- ordered Mg0.5Cd0.5SiSbP in C2, no. 5: r²SCAN average volume per atom 25 Å3/atom